Calculated properties

a-HfO₂ (6.7 OH/nm²), dimethylbis(methylcyclopentadienyl)hafnium adsorbed on a full inhibitor layer of bis(dimethylamino)dimethylsilane (bound by SiMe2(NMe2)2 + H* → SiC4H12N* + C2H7N; 1.7 per nm²), less one molecule per cell,, 1.19 nm² cell by HSE06-D3(BJ)//r²SCAN+rVV10 (remark: not checked against measurements; one patch of a glass that a learned potential made) → ΔE_ads for the molecularly adsorbed state (negative = stable) -1.61 eV
a-Al₂O₃ (7.2 OH/nm²), H2 adsorbed on a full inhibitor layer of ethanethiol (bound by EtSH + OH* → C2H5S* + H2O; 4.5 per nm²), 1.11 nm² cell by ωB97M-V//r²SCAN+rVV10 (remark: r2SCAN+rVV10 missed its lab check on layers' densities and losses; one patch of a glass that a learned potential made; the slab has a lower form) → ΔE_ads for the molecularly adsorbed state (negative = stable) -0.08 eV
TiN(111) covered by a complete O layer continuing the N sublattice, with H on one third of the O atoms, aniline adsorbed, 0.93 nm² cell by optB88-vdW//r²SCAN+rVV10 (remark: not checked against measurements) → ΔE_ads for the molecularly adsorbed state (negative = stable) -1.03 eV
amorphous SiO2 with 4.1 OH per nm², RuO4 adsorbed on a full inhibitor layer of 2,2,6,6-tetramethyl-3,5-heptanedione (enol) (bound by Hthd + OH* → C11H19O2* + H2O; 1.4 per nm²), 1.45 nm² cell by HSE06-D3(BJ)//r²SCAN+rVV10 (remark: not checked against measurements; one patch of a glass that a learned potential made; the reference layer relaxed to a lower form; the slab has a lower form) → ΔE_ads for the molecularly adsorbed state (negative = stable) -0.48 eV
W (110), bare, WCl5 adsorbed on a full inhibitor layer of acetic acid (bound by AcOH → C2H3O2* + ½ H2; 7.4 per nm²), less one molecule per cell,, 1.48 nm² cell by rev-vdW-DF2//r²SCAN+rVV10 (remark: not checked against measurements; the adsorbed precursor is ionized, so this holds only at about one per cell) → ΔE_ads for the molecularly adsorbed state (negative = stable) -1.25 eV
Mo (110), bare, bis(ethylcyclopentadienyl)ruthenium adsorbed on a full inhibitor layer of aniline (bound by aniline → C6H6N* + ½ H2; 2.6 per nm²), 1.54 nm² cell by r²SCAN+rVV10 (remark: not checked against measurements) → ΔE_ads for the molecularly adsorbed state (negative = stable) -0.81 eV
Ge(100)-(2×1) with two H per dimer, one on each dimer atom, PH3 adsorbed, 1.28 nm² cell by optB88-vdW//r²SCAN+rVV10 (remark: not checked against measurements) → ΔE_ads for the molecularly adsorbed state (negative = stable) -0.27 eV
Ru (0001), bare, H2O adsorbed on a full inhibitor layer of hexamethyldisilazane (bound by SiMe3(NHSiMe3) → Si2C6H18N* + ½ H2; 1.9 per nm²), 1.57 nm² cell by r²SCAN+rVV10 (remark: this method missed its lab check on layers' densities and losses) → ΔE_ads for the molecularly adsorbed state (negative = stable) -0.56 eV
Cu₂O(100) with a bridging OH density of 5.6 nm⁻², as a model of the native oxide on Cu, tetrakis(dimethylamido)molybdenum adsorbed, 1.43 nm² cell by r²SCAN+rVV10 (remark: not checked against measurements) → ΔE_ads for the molecularly adsorbed state (negative = stable) -1.12 eV
Cu (111), bare, acetylacetone (enol) adsorbed, 0.88 nm² cell by r²SCAN+rVV10 → ΔE_ads for the molecularly adsorbed state (negative = stable) -0.81 eV
amorphous Si₃N₄ surface with 4.3 NH₂ nm⁻² and 4.3 NH nm⁻², dimethylbis(methylcyclopentadienyl)hafnium adsorbed on a full inhibitor layer of acetylacetone (enol) (bound by Hacac + NH2* → C5H7O2* + NH3; 3.4 per nm²), 1.16 nm² cell by ωB97M-V//r²SCAN+rVV10 (remark: not checked against measurements; one patch of a glass that a learned potential made; the slab has a lower form) → ΔE_ads for the molecularly adsorbed state (negative = stable) -0.88 eV
Co (0001), bare, tricarbonyl(2,3-dimethylbutadiene)ruthenium adsorbed, 0.84 nm² cell by r²SCAN+rVV10 → ΔE_ads for the molecularly adsorbed state (negative = stable) -2.81 eV